compound; space group; system; theory; remark; result
Al2O3 on arsenic-terminated (001) In0.5Ga0.5As; -; "As atom (bonded to 1 Ga at 2.42 Å, 1 Al at 2.57 Å and 1 In at 2.69 Å; 4.2 Å from the defect's centre; 0.6 Å into the In0.5Ga0.5As from the interface) at an As dangling bond (backed by one As, one Ga and one In) with O in place of the As (charge -2; 1.6 Å into the In0.5Ga0.5As from the interface) in a stack"; PBEsol ΔSCF on HSE06 geometries; "atoms' shifts narrowly missed their lab check; one small model of the interface; the alloy is an ordered stand-in; includes a wider rearrangement of the stack"; "ΔBE(As 3d) vs. the interior average of defect-free In0.5Ga0.5As -0.88 eV; initial-state As 3d CLS vs. the mean line of the defect-free In0.5Ga0.5As interior -0.95 eV; As 3d core-level shift due to final-state screening, measured from the interior average of the In0.5Ga0.5As with the defect absent 0.07 eV"
single Mo adatom at a triangular-microfacet step edge (B step) on the (0001) face of Re; -; -; RPBE; the same calculation in r2SCAN+rVV10 missed its lab check on metal adatoms; E_ads(step foot) relative to the gas-phase atom (negative = exothermic) -5.237 eV
amorphous indium zinc oxide with an atomic In:Zn ratio of 1:5; -; "Zn atom (neighbours O at 1.97, 1.98 and 2.00 Å; nearest metal Zn at 2.81 Å; 1.9 Å from the defect) at an O vacancy with one H 2.0 Å away (charge 0; as H on metal; the missing O was bonded to 4 Zn; the metals nearest to the vacant site are Zn at 1.9 Å, Zn at 1.9 Å, Zn at 2.3 Å, Zn at 2.4 Å and Zn at 3.4 Å)"; DFT (r2SCAN); "a learned potential made the glass; it may ionize in a larger cell; this form is never the stable one in HSE06"; "integrated s spin density within the atom's PAW sphere 0.046 electrons; α minus β p-electron population in the atom's PAW sphere 0.042 electrons; d-projected spin population within the atomic PAW sphere 0.004 electrons"
Ir; Fm-3m; randomly placed Ag atoms on Ir sites, 5.8 per 100 lattice sites; DFT (PBEsol); -; N(E_F) 0.93 states/(eV atom)
Ta; Im-3m; S on Ta's site at the 1/2⟨111⟩ 71° mixed dislocation, Burgers vector 1/2⟨111⟩, line along ⟨111⟩, glide plane (110), one defect per 8.5 Å of line; DFT (PBEsol); -; "nearest-neighbor distance of S at the dislocation core 2.44 Å; Löwdin charge on S at the dislocation core 0.09 e; distance from the dislocation core center to the most stable site 0.9 Å; excess Voronoi volume of its most stable site in the clean dislocation core -4.4 %"
the reaction tmeda* → CH3N(CH2)CH2CH2N(CH3)CH3* + H* on Co/Si-terminated CoSi2(110); -; tmeda: tetramethylethylenediamine; rev-vdW-DF2; -; "carbon-hydrogen distance in the activated complex (bond being broken) 1.65 Å; TS imaginary mode frequency with a frozen slab (absolute value) 763 cm-1; total net Bader charge of the adsorbed species in the TS geometry -0.04 e; zero-point energy contribution to the forward activation barrier -0.19 eV"
abstraction Al(C2H5)3(g) + F(g) → Al(CH3CH)(C2H5)2(g) + HF(g); -; -; r²SCAN-D4//ωB97X-D3(BJ); -; ΔH of reaction at 298 K -188.7 kJ/mol
diamond cubic Si; Fd-3m; Au on Si's site next to In on Si's site, charge +1, spin 1/2, about Cs symmetry, nucleus: Si with 4 Si at 2.33 to 2.36 Å, 6.19 Å from the atom with the most spin, mean of 2 alike; PBEsol on HSE06 geometries; the isotropic part lacks core polarization; "isotropic HFCC of ²⁹Si -6.21 MHz; ²⁹Si anisotropic hyperfine parameter b (with A∥ = a + 2b) -3.29 MHz"
Ni impurity at the coincidence interface of (110)-oriented Mo and (0001)-oriented Ru; -; on the Mo site 1.2 Å from the interface, 1 solute atom per 1.05 nm², 15:16 surface cell match, 24.7° rotation, Ru strained by 3% and 0.9%; DFT (r2SCAN); "not checked against measurements; an idealized interface, with no sites tried inside the Ru"; segregation energy from substitutional solution in bulk molybdenum (negative when the solute is bound) -0.38 eV
(0001)-oriented β-Si3N4 covered by NH2 and NH species at respective areal densities of 6.0 and 6.0 per nm²; -; "etch step (*N)SiF3 + HCl(g) + NH3(g) → *NH + NH3(g) + SiClF3(g) (HCl breaking the last Si-N back bond, with NH3 as the proton's relay; once the site has reacted with 2 HF), simulation cell of 1.50 nm²"; transition-state theory on HSE06-D3(BJ)//r²SCAN+rVV10 with a ωB97M-V cluster correction; "r2SCAN+rVV10 missed its lab check on barriers; a higher saddle may lie on the way; a proton is already shared or passed in the adsorbed state; the products lie above the transition state"; "log10 of the elementary-step rate constant in s⁻¹ from the adsorbed state at T = 25 °C -10.4; log10 of the elementary-step rate constant in s⁻¹ from the adsorbed state at T = 250 °C -0.7; log10 of the elementary-step rate constant in s⁻¹ from the adsorbed state at T = 600 °C 4.5"
Si(001)–Si2N2O interface; -; "Si dangling bond (backed by three Si) with added F (charge 0; 0.3 Å into the Si from the interface; nearest its centre are F at 0.8 Å, Si at 0.8 Å and Si at 2.7 Å) in a stack"; PBEsol on HSE06 geometries; "atoms' shifts narrowly missed their lab check; one small model of the interface"; "defect-induced initial-state O 1s core-level shift for one atom 3.2 Å from the defect center -0.10 eV; defect-induced initial-state O 1s core-level shift for one atom 3.4 Å from the defect center -0.10 eV; defect-induced initial-state N 1s core-level shift for one atom 3.4 Å from the defect center 0.02 eV; defect-induced initial-state Si 2p core-level shift for one atom 3.8 Å from the defect center -0.04 eV; defect-induced initial-state Si 2p core-level shift for one atom 3.9 Å from the defect center 0.00 eV; change in Si 2p binding energy on introducing the defect (initial-state model, 2-atom average at 4.0 Å from the defect centre) 0.04 eV"
HfO2; Pca21; Al on Hf's site next to a vacancy of O, charge 0, spin 1/2, on the O site with 4 Hf at a mean 2.18 Å, about C1 symmetry, nucleus: Hf with 6 O at 2.03 to 2.21 Å, with the most spin; hybrid DFT (HSE06); the electron may be partly the host's own; "net spin within the atom's Voronoi cell 0.286 electrons; PAW-sphere s spin population of the atom 0.005 electrons; net p-electron spin within the atom's projector augmented-wave sphere 0.007 electrons; d-orbital spin population in the atom's PAW sphere 0.145 electrons"
Pt/Ru(0001) (single adatom, 1.5% biaxial compression); -; -; DFT (PBEsol); not checked against measurements; adatom migration barrier for hopping in the most favorable direction 0.234 eV
wurtzite BeO; P6_3mc; substitutional fluorine impurity at the oxygen site (F_O), total magnetic moment 0 μB for q = +1 and 1 μB for q = 0; hybrid DFT (HSE06); "one charge is never the lowest (negative U); from an extrapolated curve; such values missed their lab check"; "relaxation energy in charge state 0, from the equilibrium geometry of charge state +1 2.07 eV; S (q = 0, from the q = +1 geometry) 35"
(Zn, Ta) co-doped rutile TiO2 with 1 Zn and 2 Ta on Ti sites in 16 formula units; -; most stable ordering identified (Cm), optimized at zero stress, undistorted rutile axes labeled so that a ≤ b; PBEsol on r²SCAN+rVV10 geometries; "not checked against measurements; the rutile cell can't hold a distortion that may lower it"; "average Born effective charge of Ti along the a axis 6.06 e; mean Ti BEC along b 6.06 e; mean Z*_cc(Ti) 7.42 e; average Born effective charge of Ta along the a axis 7.63 e; mean Ta BEC along b 7.63 e; mean Z*_cc(Ta) 8.28 e"
fluorinated (0001)-oriented alpha-phase Al2O3, fluorine areal density 10.2×10¹⁴ cm⁻²; -; reaction AlI* + F* + SiI4(g) → AlI2* + SiFI3(g) at a top Al atom (originally bonded to 3 F and 3 O), 1.37 nm² supercell with the surface rebuilt; rev-vdW-DF2//r²SCAN+rVV10; "not checked against measurements; a state may be metastable; the surface has many rebuilt forms, and lower ones may exist"; ligand-uptake reaction energy 0.14 eV
F⁻-mediated scission of the Si-Si σ bond in SiH3-SiH3 in water (cluster model of silicon); -; 1 M etchant, 4 more waters treated explicitly, associative channel; PBE0-D3(BJ)/SMD//B3LYP-D4; this method missed its lab check; "complexation free energy at 25 °C (reactant complex minus separated reactants) 27.6 kJ/mol; ΔG_TS1 relative to the sum of the isolated reactants (Si–F bond making, T = 25 °C) 65.5 kJ/mol; free-energy difference at 25 °C (first intermediate, an adduct, minus separated reactants) 51.5 kJ/mol; relative Gibbs energy ΔG of INT2 (bond cleaved, incoming group bound to the central atom, 25 °C, separated reactants as zero) 86.2 kJ/mol; INT3 free energy at 25 °C referenced to infinitely separated reactants (after bond scission, with a new group on the reaction center) 83.0 kJ/mol; ΔG(isolated reactants → H-transfer TS4) at 25 °C 83.2 kJ/mol"
MgO; -; substitutional platinum impurity at the magnesium site (Pt_Mg), charge +2, atom: O with 1 Pt at 2.05 Å and 5 Mg at 2.14 to 2.23 Å, 2.0 Å from the defect; PBEsol ΔSCF on r²SCAN geometries; "such values missed their lab check; less sure, as charge may have moved towards the hole"; O 1s core-level binding energy shift from the defect-free crystal 1.66 eV
W2C; P-31m; vacancy-mediated manganese diffusion, substituting for W, as a complex with a vacant W site; RPBE on r²SCAN geometries; -; m_Mn, lowest-energy state 2.49 μB
(101) surface of α-cristobalite SiO2 with a single-silanol density of 4.9 nm⁻²; -; "O atom (in C5HCuF6O2; bonded to C and Cu; one of 2 alike) of the adsorbed product of the step O-H* + Cu(hfac)2 → O-Cu(hfac)* + Hhfac, at a coverage of 0.61/nm²"; PBEsol ΔSCF on r²SCAN+rVV10 geometries; "not checked against measurements; the product may have lower forms"; O 1s chemical shift referenced to the oxygen atom bonded to 2 H in the free H2O molecule -1.23 eV
the gas-phase protolysis SiH3N(CH3)2 + CH3SH → SiH3SCH3 + HN(CH3)2; -; -; ωB97X-D3(BJ); -; "entropy of activation at 298 K with respect to the free reactants (singlet channel, 1 bar standard state) -168.1 J/(mol K); ΔZPVE from the separated reactants to the singlet TS 3.0 kJ/mol"
TaC; Fm-3m; V_C–S complex; r²SCAN+rVV10 on rescaled r²SCAN geometries; "not checked against measurements; the small cell strains the interstitial, raising its energy"; "log₁₀(N_vac/N_host) for a trapped S fraction of 0.5 at T = 100 °C -80.2; log₁₀(N_vac/N_host) for a trapped S fraction of 0.5 at T = 400 °C -44.1; log₁₀(N_vac/N_host) for a trapped S fraction of 0.5 at T = 800 °C -27.4"
GeH3F + HF → GeH2F2 + H2 (gas-phase protonolysis); -; -; ωB97M-V//ωB97X-D3(BJ); -; "ΔH of reaction at 298 K -60.3 kJ/mol; reaction Gibbs free energy (T = 100 °C, p = 1 bar) -53.8 kJ/mol; reaction Gibbs free energy (T = 200 °C, p = 1 bar) -52.3 kJ/mol; reaction Gibbs free energy (T = 300 °C, p = 1 bar) -51.1 kJ/mol; reaction Gibbs free energy (T = 400 °C, p = 1 bar) -49.9 kJ/mol"
amorphous SiOₓ with x = 1.75 (modelled as Si40O70); -; reaction Si-O + H2 → Si-H + H-O of one molecule with one Si-O bond, at one 1.65 Å bond picked for a low transition state, with the attacked Si bonded to 2 O and 2 Si, and the leaving O to 2 Si at an angle of 146° to the bond; r²SCAN+rVV10; "this method missed its lab check on reaction energies; the glass is a bond-switching model"; product-state energy with the free molecule plus empty glass as the zero of energy (negative = more stable) 1.18 eV